Computed values

formula	space group	method	Drude plasma frequency [eV]	v_F,rms [×10⁵ m/s]	product of resistivity and mean free path [×10⁻¹⁶ Ω m²]	minimum plasma frequency [eV]	maximum plasma frequency [eV]	ρ_0λ along the best axis [×10⁻¹⁶ Ω m²]
Sc3AgZn8	P3m1, #156	DFT (r2SCAN)	2.83	2.93	19.5	2.32	3.06	17.2
Sn3Se3S	P21/m, #11	r2SCAN+rVV10	0.39	2.61	915	0.27	0.49	622